Crystal, Space group, System, Method, Remark, Result
Sc4AlSeS2, P2/m, -, DFT-PBEsol, -, bulk modulus 89 GPa
ScSbSe3, -, "2D slab, biaxial strain ε∥ = -0.8%", LAK, doubtful, electron affinity 5.07 eV
MgMn4Ga3, R-3m, -, PET-OMat-S (machine-learned potential), -, elastic constant C11 158.7 GPa; elastic constant C12 63.83 GPa; elastic constant C13 29.39 GPa; elastic constant C33 175.0 GPa; elastic constant C44 12.99 GPa
VRh, Pmma, constrained to the NbRh lattice, DFT (LDA), -, net magnetic moment 0.00 μB per atom